Relaxed structures from a DFT study of these cases:
- P on Si's site with added H near the interface of HfO2/SiO2 on Si(001)
- P on Si's site near the interface of HfO2/SiO2 on Si(001)

They can include metastable forms and reference structures, such as a clean host or a free molecule. Learned potentials proposed many of the starting structures, and made any amorphous part.

A periodic cell (H5Hf33O130PSi121), relaxed in r2SCAN:
290
Lattice="10.8885 0 0 0 10.8885 0 1.0762 -0.3654 37.9438" pbc="T T T"
O 2.861 2.715 0.127
O 8.323 8.096 0.183
Si 4.04 3.84 0.275
Si 9.466 9.253 0.252
Si 1.597 1.72 0.403
Si 2.008 7.03 0.362
Si 4.11 9.368 0.403
Si 7.204 6.956 0.483
Si 7.517 1.78 0.552
Si 9.188 3.56 0.59
Si 0.247 8.129 1.527
Si 2.83 0.033 1.595
Si 5.68 2.76 1.636
Si 8.488 0.002 1.702
Si 3.033 5.445 1.708
Si 5.637 8.177 1.732
Si 0.106 2.747 1.842
Si 8.313 5.365 1.779
Si 4.277 1.356 2.959
Si 9.79 6.773 2.981
Si 1.535 9.511 2.982
Si 7.04 9.552 3.036
Si 1.567 4.138 3.06
Si 6.934 4.08 3.141
Si 4.348 6.783 3.118
Si 9.789 1.274 3.181
Si 5.632 0.005 4.37
Si 2.935 2.715 4.362
Si 8.353 2.684 4.427
Si 0.218 5.469 4.428
Si 8.409 8.142 4.356
Si 2.915 8.168 4.372
Si 5.652 5.439 4.518
Si 0.262 10.813 4.479
Si 1.614 1.345 5.775
Si 6.984 1.34 5.769
Si 4.257 4.056 5.79
Si 9.739 4.067 5.763
Si 1.57 6.825 5.771
Si 7.067 6.803 5.79
Si 4.288 9.518 5.75
Si 9.74 9.473 5.783
Si 8.364 -0.03 7.098
Si 0.221 2.702 7.116
Si 5.64 2.703 7.13
Si 2.914 5.45 7.12
Si 5.663 8.153 7.114
Si 2.954 -0.01 7.152
Si 8.402 5.421 7.159
Si 0.207 8.135 7.158
Si 4.318 1.349 8.518
Si 9.724 1.332 8.457
Si 1.567 4.092 8.475
Si 7.003 4.054 8.491
Si 4.295 6.785 8.483
Si 9.752 6.781 8.54
Si 1.573 9.5 8.498
Si 7.028 9.503 8.474
Si 5.691 -0.04 9.842
Si 11.056 -0.047 9.823
Si 8.355 2.669 9.835
Si 2.955 2.765 9.824
Si 5.647 5.421 9.852
Si 11.12 5.418 9.886
Si 2.953 8.149 9.862
Si 8.36 8.15 9.87
Si 1.562 1.361 11.06
Si 7.048 1.268 11.236
Si 9.692 4.056 11.175
Si 1.617 6.782 11.247
Si 6.976 6.796 11.222
Si 4.347 9.504 11.212
Si 4.331 4.069 11.263
Si 9.709 9.498 11.259
Si 2.961 0.078 12.4
Si 11.063 2.636 12.426
Si 8.344 5.44 12.543
Si 5.701 2.632 12.566
Si 11.11 8.143 12.576
Si 8.339 -0.087 12.707
Si 3.011 5.475 12.653
Si 5.669 8.15 12.661
Si 1.522 4.022 13.714
Si 1.613 9.633 13.732
Si 4.287 1.315 13.915
Si 9.778 1.317 13.927
Si 7.048 4.006 13.894
Si 9.723 6.783 13.922
Si 4.241 6.947 14.13
Si 6.982 9.452 14.178
H 6.004 4.714 14.671
Si 2.637 2.52 15.067
Si 10.923 5.158 15.072
Si 0.545 0.209 15.172
Si 8.711 2.945 15.184
Si 3.212 8.829 15.199
Si 5.065 10.404 15.235
Si 8.239 7.795 15.46
O 1.597 1.38 15.622
O 9.825 4.064 15.676
O 7.112 6.58 15.73
P 5.548 6.946 16.048
H 0.823 5.79 16.152
O 3.068 3.349 16.403
O 8.142 2.196 16.524
H 5.344 -0.057 16.636
O 11.162 10.28 16.573
O 2.449 8.688 16.683
O 5.042 5.659 16.852
O 8.876 8.078 16.956
Si 1.253 9.397 17.542
O 6.462 3.673 17.794
Si 2.591 3.401 17.95
Si 7.814 2.788 17.994
O 10.038 5.932 17.988
O 1.061 3.987 18.073
Si 5.301 4.734 18.156
Si 9.771 7.516 18.201
O 11.193 8.281 18.233
O 9.197 3.51 18.492
O 2.687 1.922 18.571
O 3.824 4.24 18.631
Si 10.493 4.51 18.641
O 1.933 10.294 18.706
O 7.347 1.63 19.003
O 5.954 5.602 19.348
Si 2.062 0.796 19.532
O 8.98 7.749 19.629
O 0.572 1.339 19.906
O 6.655 10.141 19.986
O 10.717 4.761 20.214
Si 7.504 0.628 20.253
O 9.109 0.354 20.386
O 2.929 0.614 20.881
Si 6.389 5.218 20.859
Si 10.374 1.089 21.05
O 7.832 4.562 21.118
Si 9.192 8.024 21.22
Hf 6 8.853 21.311
O 5.284 4.179 21.468
O 6.382 6.7 21.541
O 10.371 8.986 21.551
O 7.077 1.258 21.67
O 3.26 5.791 21.667
Hf 9.727 4.509 21.838
O 10.025 2.464 21.912
O 4.153 8.268 21.889
O 7.858 8.617 22.05
O 9.323 6.624 22.09
O 1.552 7.731 22.142
O 2.844 3.177 22.18
Si 3.883 4.398 22.209
O 10.998 0.309 22.332
Si 3.016 7.22 22.37
O 5.39 10.316 22.581
Hf 3.146 1.066 22.794
Hf 0.684 9.264 23.111
O 11.296 4.856 23.153
Hf 7.582 6.678 23.349
O 2.572 9.989 23.286
Hf 6.575 0.885 23.551
O 4.898 1.993 23.596
O 1.578 1.837 23.728
O 6.47 5.046 23.826
O 3.831 4.637 23.863
Hf 10.424 1.566 23.961
O 8.402 2.016 24.018
O 8.86 4.902 23.962
O 3.343 7.241 24.046
O 5.879 7.652 24.061
Hf 4.434 9.225 24.128
Hf 1.838 3.853 24.18
Hf 10.428 6.066 24.743
O 11.463 7.858 24.651
O 10.629 10.626 24.733
O 8.732 7.491 24.801
O 6.215 10.177 24.897
Hf 7.501 3.642 25.018
Hf 5.038 5.956 24.991
O 3.711 0.363 25.057
O 10.995 3.101 25.26
O 1.376 5.508 25.476
O 6.577 1.701 25.558
Hf 4.539 2.227 25.731
O 2.711 3.033 25.901
O 5.583 4.041 25.932
Hf 2.153 7.346 26.008
O 3.712 8.8 26.031
O 6.7 6.293 26.33
O 3.755 6.053 26.511
O 8.597 9.795 26.531
O 9.787 6.02 26.617
Hf 6.811 -0.224 26.764
O 1.449 0.798 26.847
Hf 8.293 7.612 26.795
Hf 10.517 10.444 26.787
O 7.992 3.78 26.912
O 1.273 9.141 26.868
Hf 3.014 10.498 26.906
O 9.918 1.477 27.032
Hf 0.931 2.737 27.159
O 4.686 0.906 27.355
O 6.489 8.834 27.56
Hf 6.504 4.935 27.897
O 9.964 7.966 28.031
O 1.94 6.927 28.071
O 7.262 1.151 28.197
O 10.384 3.933 28.206
O 2.235 3.811 28.318
Hf 8.871 2.514 28.38
O 4.9 3.68 28.45
Hf 3.369 5.493 28.492
O 8.016 6.19 28.556
Hf 9.948 5.872 28.756
O 5.216 6.404 28.849
O 2.765 9.741 28.866
O 10.616 10.355 28.871
Hf 0.827 8.531 28.977
Hf 5.592 1.896 29.207
O 0.919 1.886 29.345
O 7.293 3.487 29.407
Hf 5.757 8.344 29.39
O 5.403 10.5 29.66
O 3.721 1.523 29.896
O 11.067 6.952 30.114
Hf 2.351 2.987 30.198
O 9.274 1.898 30.273
O 2.901 5.128 30.378
O 7.371 8.213 30.368
Hf 3.599 10.379 30.521
Hf 10.894 0.507 30.583
O 9.53 4.681 30.742
O 4.395 8.486 30.889
O 0.914 9.377 30.885
O 5.845 2.514 31.238
Hf 7.923 3.258 31.396
O 1.936 0.871 31.602
O 1.049 3.703 31.651
Si 7.702 8.415 31.937
Si 10.57 4.517 31.959
O 3.497 3.394 32.067
O 7.063 4.94 32.072
Hf 11.157 7.881 32.138
O 9.164 7.855 32.198
O 9.873 0.102 32.27
O 2.387 7.225 32.257
O 7.452 9.964 32.303
Si 4.823 2.608 32.511
Hf 2.508 5.197 32.457
O 7.802 1.718 32.626
O 11.228 5.828 32.623
O 3.199 9.848 32.697
O 6.494 7.602 32.758
Si 8.4 0.256 32.915
O 4.249 1.125 32.878
O 4.715 5.955 32.94
Si 2.735 0.485 32.99
Hf 4.046 7.964 32.959
O 9.753 3.601 33.062
Si 6.365 5.948 33.09
O 5.433 3.319 33.846
O 11.186 8.725 33.93
O 1.912 0.783 34.31
O 2.43 5.201 34.417
O 8.255 0.068 34.537
O 7.175 5.84 34.503
Si 9.973 3.441 34.724
O 3.405 7.621 34.815
O 11.499 2.887 35.064
O 9.247 7.467 35.237
O 3.478 2.539 35.324
O 8.778 2.512 35.251
O 9.628 4.915 35.278
Si 1.946 1.959 35.438
Si 5.105 2.796 35.372
Si 2.432 6.453 35.438
Si 10.744 8.137 35.358
O 6.191 1.567 35.515
Si 8.474 6.06 35.468
Si 7.804 1.241 35.552
O 11.813 6.979 35.725
O 5.434 3.8 36.616
O 10.798 9.219 36.601
O 1.855 1.265 36.9
O 2.86 5.877 36.898
O 8.154 0.771 37.048
O 7.852 5.988 36.967
H 5.838 9.572 37.137
H 10.752 3.616 37.205
O 4.106 7.866 37.871

A periodic cell (H5Hf33O130PSi121, charge +1, net moment 1 μB), relaxed in r2SCAN:
290
Lattice="10.8885 0 0 0 10.8885 0 1.0762 -0.3654 37.9438" pbc="T T T"
O 2.817 2.772 0.136
O 8.274 8.158 0.181
Si 9.433 9.298 0.231
Si 4.006 3.886 0.26
Si 1.56 1.765 0.394
Si 1.971 7.072 0.352
Si 4.06 9.422 0.379
Si 7.485 1.831 0.541
Si 7.169 7.002 0.463
Si 9.149 3.615 0.572
Si 0.205 8.175 1.514
Si 2.79 0.086 1.584
Si 5.642 2.813 1.624
Si 8.456 0.055 1.685
Si 3.002 5.497 1.698
Si 5.593 8.23 1.7
Si 0.064 2.801 1.823
Si 8.274 5.42 1.767
Si 4.229 1.416 2.943
Si 1.52 4.198 3.037
Si 9.741 6.832 2.969
Si 1.486 9.569 2.965
Si 6.988 9.613 3.003
Si 6.884 4.146 3.126
Si 4.306 6.849 3.1
Si 9.744 1.337 3.166
Si 5.582 0.065 4.346
Si 2.882 2.776 4.34
Si 8.351 8.207 4.329
Si 8.302 2.749 4.404
Si 0.17 5.528 4.408
Si 2.867 8.231 4.353
Si 0.213 -0.012 4.462
Si 5.606 5.513 4.506
Si 6.928 1.408 5.739
Si 9.679 4.136 5.74
Si 1.519 6.889 5.746
Si 4.231 9.591 5.73
Si 1.556 1.418 5.758
Si 4.2 4.126 5.76
Si 7.009 6.893 5.782
Si 9.679 9.538 5.753
Si 8.303 0.04 7.064
Si 2.894 0.062 7.131
Si 5.583 2.776 7.094
Si 11.04 2.771 7.097
Si 2.857 5.513 7.095
Si 8.349 5.504 7.132
Si 5.6 8.247 7.115
Si 11.035 8.2 7.121
Si 9.649 1.396 8.432
Si 6.937 4.143 8.446
Si 1.494 4.167 8.45
Si 4.257 1.434 8.485
Si 4.223 6.859 8.46
Si 9.703 6.855 8.518
Si 1.494 9.572 8.46
Si 6.969 9.614 8.474
Si 10.976 0.013 9.796
Si 5.633 0.096 9.845
Si 2.878 2.833 9.784
Si 8.284 2.766 9.784
Si 5.587 5.5 9.819
Si 2.855 8.216 9.821
Si 8.308 8.232 9.832
Si 11.065 5.496 9.879
Si 1.491 1.416 11.016
Si 9.642 4.098 11.138
Si 4.262 9.58 11.121
Si 4.212 4.189 11.211
Si 6.936 6.867 11.173
Si 6.953 1.482 11.251
Si 1.526 6.88 11.263
Si 9.62 9.58 11.251
Si 2.877 0.103 12.334
Si 11.029 2.703 12.389
Si 8.314 5.505 12.49
Si 5.585 8.232 12.546
Si 8.23 0.057 12.627
Si 5.523 2.826 12.605
Si 11.001 8.218 12.619
Si 2.95 5.579 12.656
Si 1.484 4.082 13.695
Si 1.648 9.605 13.73
Si 9.832 1.259 13.832
Si 4.137 1.382 13.842
Si 6.756 4.432 13.846
Si 9.664 6.739 13.947
Si 6.735 9.694 13.994
Si 4.291 7.013 14.12
H 7.64 3.287 14.783
Si 2.54 2.545 15.035
Si 0.554 0.177 15.136
Si 10.907 5.152 15.095
O 7.593 8.929 15.19
Si 4.931 10.556 15.212
P 6.079 6.038 15.267
Si 3.214 8.832 15.27
Si 8.982 2.692 15.38
O 1.48 1.44 15.618
Si 8.106 7.445 15.561
O 9.847 4.028 15.731
H 0.791 5.821 16.162
O 3.12 3.302 16.345
O 11.109 10.274 16.528
H 5.36 0.124 16.564
O 8.499 1.936 16.723
O 5.438 5.612 16.697
O 2.381 8.673 16.699
O 8.62 7.485 17.099
Si 1.154 9.382 17.535
O 6.815 3.637 17.663
Si 2.796 3.317 17.933
Si 5.604 4.654 18.029
Si 8.063 2.677 18.111
O 10.252 5.783 18.129
O 11.027 8.269 18.119
O 1.298 3.942 18.165
Si 9.744 7.3 18.282
O 2.845 1.829 18.547
O 4.126 4.123 18.457
O 9.449 3.363 18.623
O 1.833 10.272 18.701
Si 10.734 4.385 18.794
O 7.393 1.638 19.125
O 6.152 5.51 19.273
Si 2.128 0.76 19.533
O 9.005 7.593 19.706
O 0.683 1.402 19.934
O 6.765 10.072 20.007
O 9.237 0.322 20.329
Si 7.618 0.549 20.305
O 10.925 4.652 20.354
Si 6.483 5.167 20.83
O 3.002 0.523 20.861
Si 10.471 1.063 21.053
O 7.922 4.504 21.105
Si 9.246 7.948 21.279
Hf 6.063 8.802 21.346
O 5.346 4.153 21.42
O 6.46 6.647 21.506
O 10.418 8.936 21.547
O 7.233 1.131 21.743
O 3.305 5.732 21.657
O 4.209 8.202 21.841
O 10.07 2.401 21.944
Hf 9.788 4.443 21.901
O 2.934 3.104 22.145
O 1.609 7.686 22.123
O 7.918 8.551 22.1
Si 3.949 4.344 22.191
O 9.398 6.561 22.153
O 11.091 0.259 22.317
Si 3.071 7.168 22.354
O 5.431 10.269 22.6
Hf 3.215 1.014 22.787
Hf 0.745 9.212 23.107
O 11.356 4.807 23.188
O 2.633 9.933 23.28
Hf 7.627 6.626 23.373
Hf 6.638 0.811 23.604
O 4.968 1.936 23.6
O 1.648 1.795 23.722
O 3.887 4.578 23.847
O 6.518 4.992 23.821
Hf 10.488 1.511 23.972
O 8.912 4.838 23.984
O 3.395 7.195 24.032
O 5.919 7.604 24.037
O 8.464 1.961 24.061
Hf 4.471 9.18 24.148
Hf 1.901 3.804 24.199
O 11.517 7.806 24.644
O 10.68 10.568 24.728
Hf 10.475 6.022 24.761
O 8.774 7.442 24.816
O 6.254 10.114 24.927
Hf 7.545 3.587 25.032
Hf 5.078 5.903 24.987
O 3.755 0.316 25.055
O 11.053 3.041 25.264
O 1.422 5.458 25.496
O 6.623 1.644 25.586
Hf 4.582 2.178 25.738
O 2.761 2.99 25.915
O 5.623 3.991 25.926
Hf 2.195 7.299 26.019
O 3.749 8.755 26.039
O 6.735 6.251 26.32
O 3.801 6.009 26.509
O 8.629 9.758 26.539
O 9.831 5.98 26.63
O 1.483 0.758 26.845
Hf 8.327 7.574 26.809
Hf 10.549 10.405 26.794
Hf 6.844 10.62 26.799
O 8.029 3.744 26.921
O 1.307 9.099 26.868
Hf 3.043 10.457 26.91
O 9.95 1.437 27.038
Hf 0.966 2.695 27.175
O 4.716 0.865 27.362
O 6.527 8.784 27.573
Hf 6.537 4.901 27.899
O 9.998 7.932 28.034
O 1.983 6.893 28.076
O 7.294 1.112 28.221
O 10.418 3.895 28.213
O 2.268 3.772 28.327
Hf 8.904 2.477 28.39
O 4.932 3.647 28.444
Hf 3.406 5.452 28.498
O 8.048 6.16 28.554
Hf 9.981 5.835 28.765
O 5.25 6.366 28.855
O 2.791 9.711 28.867
O 10.646 10.321 28.873
Hf 0.861 8.498 28.981
Hf 5.618 1.868 29.214
O 0.944 1.848 29.344
O 7.32 3.456 29.408
Hf 5.779 8.307 29.4
O 5.426 10.466 29.661
O 3.748 1.497 29.903
O 11.099 6.921 30.118
Hf 2.368 2.954 30.21
O 9.303 1.875 30.285
O 2.925 5.099 30.383
O 7.396 8.19 30.374
Hf 3.622 10.353 30.522
Hf 10.915 0.476 30.589
O 9.547 4.665 30.734
O 4.41 8.458 30.893
O 0.937 9.352 30.887
O 5.86 2.499 31.241
Hf 7.94 3.24 31.399
O 1.955 0.855 31.602
O 1.06 3.683 31.652
Si 7.72 8.391 31.943
Si 10.584 4.503 31.954
O 3.503 3.369 32.076
O 7.073 4.922 32.066
Hf 11.173 7.86 32.137
O 9.18 7.826 32.205
O 9.889 0.079 32.278
O 2.4 7.207 32.26
O 7.471 9.939 32.316
Si 4.837 2.592 32.512
Hf 2.522 5.18 32.459
O 7.814 1.697 32.625
O 11.242 5.809 32.626
O 3.217 9.833 32.699
O 6.502 7.581 32.754
Si 8.415 0.236 32.92
O 4.268 1.11 32.892
O 4.721 5.935 32.94
Si 2.753 0.471 32.992
Hf 4.06 7.948 32.959
O 9.751 3.595 33.053
Si 6.371 5.928 33.083
O 5.441 3.32 33.842
O 11.197 8.724 33.922
O 1.92 0.778 34.306
O 2.429 5.198 34.423
O 8.257 0.066 34.546
O 7.178 5.825 34.498
Si 9.968 3.443 34.713
O 3.41 7.615 34.817
O 11.493 2.888 35.053
O 8.771 2.52 35.247
O 9.247 7.471 35.23
O 3.474 2.543 35.322
O 9.63 4.918 35.272
Si 10.743 8.145 35.347
Si 1.94 1.963 35.422
Si 5.099 2.804 35.364
Si 2.428 6.457 35.433
Si 7.796 1.249 35.543
O 6.182 1.576 35.519
Si 8.476 6.063 35.455
O 11.811 6.992 35.731
O 5.417 3.82 36.605
O 10.783 9.239 36.583
O 1.833 1.285 36.893
O 2.846 5.891 36.904
O 7.847 6.006 36.955
O 8.134 0.796 37.05
H 5.78 9.631 37.111
H 10.72 3.677 37.192
O 4.046 7.924 37.862

A periodic cell (H5Hf33O130PSi121, charge +1, net moment 1 μB), relaxed in r2SCAN:
290
Lattice="10.8885 0 0 0 10.8885 0 1.0762 -0.3654 37.9438" pbc="T T T"
O 2.857 2.722 0.153
O 8.324 8.102 0.207
Si 9.467 9.256 0.237
Si 4.039 3.844 0.262
Si 2.012 7.03 0.343
Si 1.593 1.723 0.393
Si 4.114 9.374 0.392
Si 7.519 1.783 0.534
Si 7.206 6.955 0.471
Si 9.193 3.565 0.577
Si 0.251 8.13 1.527
Si 2.833 0.037 1.594
Si 5.683 2.762 1.636
Si 8.488 0.006 1.7
Si 3.032 5.448 1.71
Si 5.639 8.18 1.73
Si 0.103 2.749 1.843
Si 8.316 5.365 1.779
Si 4.278 1.36 2.951
Si 9.792 6.775 2.972
Si 1.536 9.515 2.975
Si 7.042 9.554 3.027
Si 1.568 4.139 3.051
Si 6.934 4.083 3.136
Si 4.347 6.788 3.11
Si 9.787 1.277 3.178
Si 5.634 0.008 4.371
Si 2.936 2.716 4.366
Si 8.352 2.688 4.433
Si 0.216 5.469 4.429
Si 8.411 8.143 4.358
Si 2.914 8.173 4.376
Si 5.65 5.441 4.518
Si 0.261 10.815 4.481
Si 4.289 9.523 5.746
Si 1.613 1.347 5.772
Si 6.984 1.341 5.768
Si 4.258 4.059 5.788
Si 9.739 4.07 5.762
Si 1.57 6.825 5.767
Si 7.065 6.804 5.785
Si 9.741 9.474 5.78
Si 8.363 -0.03 7.104
Si 0.221 2.704 7.122
Si 5.639 2.704 7.136
Si 2.914 5.45 7.125
Si 5.662 8.155 7.118
Si 2.954 -0.008 7.157
Si 8.4 5.424 7.164
Si 0.207 8.136 7.163
Si 9.723 1.333 8.458
Si 4.317 1.351 8.519
Si 1.567 4.094 8.477
Si 7.003 4.056 8.492
Si 4.295 6.786 8.483
Si 9.749 6.783 8.54
Si 1.574 9.5 8.498
Si 7.027 9.503 8.475
Si 5.689 -0.038 9.85
Si 11.055 -0.047 9.83
Si 8.355 2.67 9.845
Si 2.955 2.766 9.832
Si 5.647 5.422 9.86
Si 11.118 5.42 9.893
Si 8.357 8.15 9.879
Si 2.952 8.151 9.869
Si 1.561 1.361 11.061
Si 7.045 1.271 11.242
Si 9.69 4.06 11.179
Si 1.614 6.784 11.248
Si 6.973 6.798 11.228
Si 4.349 9.502 11.215
Si 4.328 4.072 11.268
Si 9.705 9.5 11.262
Si 2.96 0.078 12.41
Si 11.063 2.636 12.435
Si 5.698 2.635 12.577
Si 8.343 5.44 12.556
Si 11.105 8.143 12.585
Si 8.336 -0.086 12.715
Si 3.009 5.48 12.66
Si 5.668 8.151 12.674
Si 1.522 4.026 13.714
Si 1.611 9.631 13.733
Si 4.287 1.314 13.922
Si 9.778 1.314 13.928
Si 7.049 4.004 13.904
Si 9.721 6.783 13.93
Si 4.238 6.947 14.136
Si 6.983 9.453 14.185
H 6.008 4.711 14.687
Si 2.634 2.525 15.078
Si 10.927 5.159 15.084
Si 0.543 0.204 15.182
Si 8.713 2.939 15.198
Si 3.208 8.831 15.21
Si 5.065 10.406 15.247
Si 8.239 7.796 15.475
O 1.591 1.381 15.614
O 9.828 4.061 15.669
O 7.104 6.589 15.73
P 5.542 6.946 16.066
H 0.831 5.793 16.159
O 3.061 3.356 16.406
O 8.142 2.188 16.528
H 5.347 -0.052 16.646
O 11.163 10.272 16.573
O 2.444 8.684 16.684
O 5.04 5.658 16.856
O 8.878 8.08 16.96
Si 1.251 9.393 17.556
O 6.463 3.674 17.777
Si 7.811 2.786 18.003
Si 2.586 3.401 17.96
O 10.035 5.928 17.978
O 1.058 3.99 18.07
Si 5.303 4.728 18.164
Si 9.769 7.51 18.212
O 11.193 8.275 18.234
O 9.196 3.508 18.485
O 2.682 1.918 18.564
O 3.825 4.237 18.631
Si 10.49 4.511 18.65
O 1.937 10.296 18.704
O 7.334 1.631 19.006
O 5.96 5.599 19.346
Si 2.063 0.796 19.539
O 8.976 7.743 19.631
O 0.571 1.337 19.903
O 6.653 10.137 19.983
O 10.715 4.766 20.215
Si 7.501 0.624 20.255
O 9.109 0.358 20.371
O 2.933 0.614 20.88
Si 6.393 5.219 20.863
Si 10.37 1.088 21.048
O 7.835 4.558 21.109
Si 9.192 8.025 21.224
Hf 5.999 8.855 21.318
O 5.285 4.18 21.464
O 6.388 6.702 21.538
O 10.376 8.986 21.538
O 7.08 1.253 21.671
O 3.26 5.79 21.663
Hf 9.725 4.508 21.846
O 10.024 2.465 21.906
O 4.152 8.265 21.879
O 9.321 6.624 22.089
O 1.552 7.729 22.137
O 7.86 8.622 22.052
O 2.848 3.175 22.176
Si 3.884 4.398 22.208
O 10.99 0.307 22.329
Si 3.016 7.219 22.366
O 5.383 10.32 22.582
Hf 3.15 1.065 22.799
O 11.297 4.857 23.15
Hf 0.684 9.262 23.106
O 2.57 9.988 23.282
Hf 7.582 6.682 23.352
Hf 6.575 0.884 23.555
O 4.9 1.996 23.598
O 1.576 1.836 23.723
O 6.471 5.048 23.822
O 3.831 4.637 23.861
Hf 10.423 1.564 23.96
O 8.402 2.017 24.015
O 8.861 4.902 23.957
O 3.344 7.242 24.042
O 5.878 7.655 24.055
Hf 4.43 9.227 24.129
Hf 1.839 3.853 24.178
O 11.464 7.856 24.646
Hf 10.429 6.065 24.742
O 10.63 10.624 24.729
O 8.735 7.492 24.801
O 6.214 10.176 24.896
Hf 7.501 3.642 25.016
Hf 5.038 5.957 24.988
O 3.71 0.364 25.052
O 10.994 3.102 25.256
O 1.377 5.507 25.474
O 6.578 1.7 25.559
Hf 4.54 2.229 25.731
O 2.71 3.032 25.898
O 5.583 4.042 25.928
Hf 2.152 7.345 26.005
O 3.711 8.8 26.029
O 6.701 6.292 26.325
O 3.756 6.054 26.508
O 8.597 9.794 26.529
O 9.786 6.017 26.615
Hf 6.811 -0.227 26.763
O 1.448 0.799 26.846
Hf 8.292 7.612 26.794
Hf 10.516 10.444 26.782
O 7.991 3.779 26.91
O 1.271 9.14 26.865
Hf 3.012 10.499 26.902
O 9.918 1.477 27.027
Hf 0.929 2.737 27.153
O 4.684 0.905 27.353
O 6.492 8.829 27.558
Hf 6.502 4.934 27.893
O 9.963 7.963 28.029
O 1.936 6.924 28.068
O 7.261 1.147 28.197
O 10.382 3.93 28.206
O 2.234 3.809 28.316
Hf 8.869 2.512 28.375
O 4.898 3.676 28.444
Hf 3.366 5.492 28.485
O 8.015 6.187 28.554
Hf 9.947 5.871 28.751
O 5.214 6.401 28.847
O 2.763 9.737 28.86
O 10.615 10.353 28.869
Hf 0.827 8.53 28.971
Hf 5.59 1.894 29.2
O 0.918 1.884 29.347
O 7.289 3.484 29.404
Hf 5.759 8.34 29.386
O 5.399 10.492 29.654
O 3.722 1.519 29.899
O 11.063 6.952 30.116
Hf 2.352 2.984 30.193
O 9.269 1.895 30.273
O 2.9 5.128 30.377
O 7.373 8.212 30.367
Hf 3.596 10.373 30.513
Hf 10.892 0.506 30.578
O 9.527 4.676 30.745
O 4.396 8.48 30.889
O 0.918 9.376 30.881
O 5.847 2.506 31.237
Hf 7.921 3.253 31.388
O 1.937 0.87 31.604
O 1.051 3.702 31.65
Si 7.702 8.417 31.934
Si 10.572 4.515 31.957
O 3.498 3.393 32.066
O 7.066 4.936 32.074
Hf 11.155 7.878 32.122
O 9.164 7.859 32.206
O 9.875 0.099 32.271
O 2.386 7.224 32.257
O 7.449 9.966 32.303
Hf 2.507 5.197 32.445
Si 4.823 2.607 32.505
O 7.806 1.722 32.637
O 11.227 5.826 32.623
O 3.204 9.847 32.699
O 6.494 7.601 32.757
Si 8.402 0.255 32.909
O 4.249 1.13 32.894
O 4.716 5.953 32.941
Hf 4.049 7.964 32.947
Si 2.737 0.483 32.987
O 9.76 3.598 33.066
Si 6.365 5.948 33.084
O 5.434 3.321 33.843
O 11.196 8.719 33.927
O 1.915 0.782 34.312
O 2.426 5.196 34.414
O 8.259 0.064 34.536
O 7.175 5.841 34.502
Si 9.977 3.441 34.719
O 3.409 7.621 34.817
O 11.501 2.889 35.076
O 9.252 7.465 35.248
O 3.481 2.538 35.341
O 8.789 2.51 35.266
O 9.63 4.912 35.285
Si 10.752 8.132 35.347
Si 1.947 1.96 35.43
Si 5.107 2.795 35.361
Si 2.436 6.453 35.423
Si 7.807 1.241 35.541
O 6.194 1.572 35.523
Si 8.477 6.058 35.456
O 11.821 6.983 35.743
O 5.434 3.8 36.614
O 10.797 9.219 36.597
O 1.853 1.267 36.901
O 2.867 5.873 36.891
O 8.149 0.766 37.045
O 7.855 5.988 36.964
H 5.84 9.578 37.127
H 10.773 3.635 37.205
O 4.108 7.87 37.878
